Calculated properties

An O atom (bonded to C, and to Zn of the surface) of intact adsorbed dicobalt hexacarbonyl tert-butylacetylene on pristine surface of amorphous InGaZnO4 (surface coverage 0.86 nm⁻²) was studied in r²SCAN ΔSCF on r²SCAN+rVV10 geometries (remark: not checked against measurements; one small patch, and a learned potential made the glass), where its core-level O 1s binding-energy shift (relative to O bonded to C in gaseous CCTBA) equals 0.16 eV.
An O atom (neighbours Ga at 1.81 Å (which has 5 O), Ga at 1.83 Å (5 O), Zn at 1.99 Å (4 O); 3.27 Å from the defect) at an O vacancy holding one H (charge -1; as H on metal; the missing O was bonded to 2 Ga and 2 Zn; nearest metals Zn at 1.6 Å, Ga at 1.8 Å, Ga at 2.1 Å, Zn at 2.2 Å and Ga at 3.2 Å) in amorphous Ga-Zn oxide (Ga:Zn = 5:1) was studied in r²SCAN ΔSCF (remark: not checked against measurements; a learned potential made the glass; metals trap two of the electrons; without the cell's charged background, about 0.2 eV higher per unit of positive charge), where its O 1s core-level shift (CLS) from the mean O binding energy in the pristine film equals -0.75 eV.
Within r²SCAN ΔSCF, an O atom (neighbours Ga at 1.84 Å (which has 4 O), Ga at 1.86 Å (4 O), Zn at 1.96 Å (4 O)) in gallium zinc oxide (amorphous, 2 Ga per 1 Zn) (quenched sample no. 5, free of defects) (remark: not checked against measurements; a learned potential made the glass) is found to have an O 1s core-level shift (CLS) from the mean O binding energy in the pristine film of 0.17 eV.
Within HSE06 ΔSCF on r²SCAN+rVV10 geometries, an O atom (in C6H15O3Si; bonded to C and Si) of reacted Si(OEt)4 (split into C6H15O3Si (on Hf and O) and C2H5O (on Hf)) on bare monoclinic HfO2(001) (coverage 0.95 per nm²) (remark: not checked against measurements; the surface is metastable, as it has a lower form; other products may be lower) is found to have an O 1s core-level shift relative to O bonded to C and Si in gas-phase TEOS of 1.10 eV.
Within r²SCAN ΔSCF on HSE06 geometries, an O atom (bonded to 1 P at 1.63 Å and 1 Si at 1.64 Å with an angle of 135°; bonded to the added P; 5.6 Å into the amorphous SiO2 from the other interface) at a Si dangling bond (backed by three O) with P in place of the Si (charge 0; 5.9 Å into the amorphous SiO2 from the interface) in a stack of nitrided SiO2 on Si(001) (remark: atoms' shifts narrowly missed their lab check; one small model of the interface) is found to have an O 1s BE shift vs. the same atom without the defect of 0.00 eV.
An O atom (bonded to 1 H at 0.96 Å, 1 Ga at 1.85 Å and 1 Zn at 2.10 Å; bonded to the added H; 1.9 Å into the amorphous InGa3Zn2O8 from the interface) at a Ga vacancy with added H (charge -2; 1.6 Å into the amorphous InGa3Zn2O8 from the interface) in a stack of amorphous Al2O3 on an amorphous InGa3Zn2O8 substrate was studied in PBEsol ΔSCF on HSE06 geometries (remark: atoms' shifts narrowly missed their lab check; one small model of the interface; includes a wider rearrangement of the stack; atoms move off their sites), where its O 1s BE shift (reference: mean peak position inside the amorphous InGa3Zn2O8, defect absent) equals 1.34 eV, its O 1s ΔBE (initial-state part, ref. mean BE inside a-InGa3Zn2O8 without the defect) equals 0.48 eV and its core-hole relaxation contribution to the O 1s chemical shift vs. the defect-free a-InGa3Zn2O8 interior average equals 0.86 eV.
Within r²SCAN ΔSCF, an O atom (neighbours Ga at 1.86 Å (which has 5 O), Ga at 1.93 Å (5 O), In at 2.44 Å (6 O); 2.87 Å from the defect) at an O vacancy (charge +2; the missing O was bonded to 1 In and 2 Ga; nearest metals Ga at 2.1 Å, Ga at 2.4 Å, Ga at 2.8 Å, In at 3.2 Å and Ga at 3.4 Å) in indium gallium oxide (amorphous, 1 In per 2 Ga) (remark: not checked against measurements; a learned potential made the glass; includes a lasting rearrangement of the glass; without the cell's charged background, about 0.2 eV higher per unit of positive charge) is found to have an O 1s core-level shift (CLS) from the mean O binding energy in the pristine film of -0.58 eV.
Within r²SCAN ΔSCF, an O atom (bonded to 2 Hf at 2.11 to 2.26 Å and 2 Zr at 2.20 to 2.32 Å; 2.7 Å from the defect's centre; 3.8 Å into the orthorhombic Hf0.5Zr0.5O2 from the electrode's outer plane that the polarization points towards) at an O vacancy (4.1 Å into the orthorhombic Hf0.5Zr0.5O2 from the electrode's outer plane that the polarization points towards) in a stack of W(001)/orthorhombic Hf0.5Zr0.5O2/W(001) stack (remark: atoms' shifts narrowly missed their lab check; one small model of the interface) is found to have an O 1s BE shift vs. the same atom without the defect of 0.05 eV.
The O(C)-Al(Si) complex in 4H-silicon carbide (P63mc) (4H polytype, charge +1, on the Si site with 4 C at 1.88 to 1.89 Å and the C site with 4 Si at 1.88 to 1.90 Å, atom: O with 3 Si at 1.95 to 1.97 Å and 1 Al at 2.07 Å, part of the defect) was studied in HSE06 ΔSCF on r²SCAN geometries (remark: such values missed their lab check), where its O 1s XPS chemical shift vs. O on the C site (q = +2) equals -0.39 eV.
Within PBEsol ΔSCF on HSE06 geometries, an O atom (bonded to 1 H at 0.96 Å and 3 Ga at 2.02 to 2.10 Å; bonded to the added H; 1.4 Å into the β-Ga2O3 from the interface) at an O vacancy with added 2 H (charge +2; 0.6 Å into the amorphous Al2O3 from the interface) in a stack of non-crystalline Al2O3 on the (-201) plane of beta-phase Ga2O3 (remark: atoms' shifts narrowly missed their lab check; one small model of the interface; the glass has partly ordered; atoms move off their sites) is found to have an O 1s BE shift vs. the same atom without the defect of 1.74 eV, an initial-state contribution to the O 1s core-level shift relative to the same atom without the defect of 1.24 eV and a final-state contribution to the O 1s core-level shift relative to the same atom without the defect of 0.50 eV.
Within r²SCAN ΔSCF on HSE06 geometries, an O atom (bonded to 1 H at 0.97 Å and 3 Al at 1.91 to 1.99 Å; bonded to the added H; 4.6 Å into the amorphous Al2O3 from the interface) at an O vacancy with added H and F (charge +2; 1.5 Å into the amorphous Al2O3 from the interface) in a stack of amorphous Al2O3 on amorphous In3GaZn2O8 (remark: atoms' shifts narrowly missed their lab check; one small model of the interface; includes a wider rearrangement of the stack) is found to have an O 1s BE shift (reference: mean peak position inside the amorphous Al2O3, defect absent) of 2.42 eV.
Within r²SCAN ΔSCF, an O atom (neighbours Ga at 1.93 Å (which has 4 O), Ga at 1.94 Å (4 O), Ga at 1.97 Å (4 O), Zn at 2.20 Å (4 O); 1.89 Å from the defect) at an O vacancy (charge +2; the missing O was bonded to 2 Ga and 1 Zn; nearest metals Ga at 1.7 Å, Ga at 2.0 Å, Zn at 2.3 Å, Ga at 2.6 Å and Ga at 2.7 Å) in amorphous Ga-Zn oxide (Ga:Zn = 1:1) (remark: not checked against measurements; a learned potential made the glass; without the cell's charged background, about 0.2 eV higher per unit of positive charge) is found to have an O 1s core-level shift (CLS) from the mean O binding energy in the pristine film of 1.06 eV.
An O atom (bonded to 3 Hf at 2.05 to 2.21 Å; 3.1 Å from the defect's centre; 3.4 Å into the amorphous HfO2 from the interface) at an O vacancy with added 2 F (charge 0; 1.4 Å into the amorphous HfO2 from the interface) in a stack of amorphous HfO2 on an amorphous InGa3Zn2O8 substrate was studied in PBEsol ΔSCF on HSE06 geometries (remark: atoms' shifts narrowly missed their lab check; one small model of the interface; includes a wider rearrangement of the stack), where its O 1s BE shift (reference: mean peak position inside the amorphous HfO2, defect absent) equals -0.45 eV, its O 1s ΔBE (initial-state part, ref. mean BE inside a-HfO2 without the defect) equals -0.44 eV and its core-hole relaxation contribution to the O 1s chemical shift vs. the defect-free a-HfO2 interior average equals -0.01 eV.
Within r²SCAN ΔSCF on HSE06 geometries, an O atom (bonded to 1 Ga at 1.82 Å and 2 Zn at 2.00 to 2.05 Å; 2.6 Å from the defect's centre; 6.8 Å into the amorphous InGaZnO4 from the interface) at W on Ga's site with added H (charge +3; spin moment 1 μB; 6.8 Å into the amorphous InGaZnO4 from the interface) in a stack of amorphous SiO2 on an amorphous InGaZnO4 substrate (remark: atoms' shifts narrowly missed their lab check; one small model of the interface; the mean of any spin-split line; includes a wider rearrangement of the stack; an unsure alignment) is found to have an O 1s BE shift (reference: mean peak position inside the amorphous InGaZnO4, defect absent) of 0.85 eV.
Within r²SCAN ΔSCF, an O atom (neighbours Ga at 1.87 Å (which has 4 O), Ga at 1.98 Å (4 O), Ga at 1.99 Å (4 O), In at 2.28 Å (6 O); H at 2.28 Å; 2.28 Å from the defect) at an O vacancy holding two H (charge 0; as two H on metals; the missing O was bonded to 3 Ga; nearest metals Ga at 2.0 Å, Ga at 2.1 Å, Ga at 2.5 Å, Ga at 3.4 Å and In at 3.5 Å) in indium gallium oxide (amorphous, 1 In per 5 Ga) (remark: not checked against measurements; a learned potential made the glass) is found to have an O 1s core-level shift (CLS) from the mean O binding energy in the pristine film of 0.34 eV.
Within HSE06 ΔSCF, an O atom (bonded to 3 Al at 1.73 to 1.94 Å; 2.1 Å from the defect's centre; 2.4 Å into the amorphous Al2O3 from the interface) at an O vacancy (charge +2; 1.9 Å into the amorphous Al2O3 from the interface) in a stack of a-Al2O3 on bixbyite-type In2O3(001) (remark: atoms' shifts narrowly missed their lab check; one small model of the interface; includes a wider rearrangement of the stack) is found to have an O 1s BE shift vs. the same atom without the defect of 0.58 eV.